Computed values

Within DFT-LDA, hexagonal tungsten mononitride (WN) in P63/mmc, no. 194 is found to have a density of states within about 0.2 eV of the Fermi level of 0.305 states/eV per atom.

NiMo2 in Fm-3m was studied in PET-OMat-S (machine-learned potential), where its elastic constant C11 equals 213.5 GPa, its elastic constant C12 equals 208.3 GPa and its elastic constant C44 equals -54.87 GPa.

monoclinic AsGa2P in Cm, no. 8 (uniaxially strained by -0.8% along [001]) was studied in DFT (PBEsol), where its volume equals 21.2 Å³/atom.

Within DFT (PBE), Li2TaNbO6 in R3 (-0.75% biaxial strain in the (0001) plane) is found to have a hole mass (harmonic mean over directions) of 1.797 m_e, an energy relative to the unstrained cell of 1.506 meV/atom and a mean in-plane stress, positive in tension of -2.398 GPa.

tetragonal GeIrRuSi in P4mm, no. 99 was studied in r2SCAN meta-GGA (remark: without LO-TO splitting), where its highest zone-center phonon frequency equals 397 cm-1.

Within PW91, tetragonal Co6TaTi in P4/mmm, no. 123 (uniaxially strained by +3% along [100]) is found to have a density of states within about 0.2 eV of the Fermi level of 1.081 states/eV per atom.

Within WC, antiperovskite INa3O (-2.4% (001) biaxial strain) is found to have a calculated band gap of 2.06 eV.

Within DFT (PBEsol), rhombohedral scandium aluminate (ScAlO3) in R32, no. 155 (at 8 GPa) is found to have a lattice constant a of 5.018 Å, a lattice constant c of 13.36 Å, a density of 4.102 g/cm³ and a mean distance to the nearest neighbour of 1.932 Å. When ScAlO3 (perovskite, Pnma) at ambient pressure is measured, the density is 4.28 g/cm³.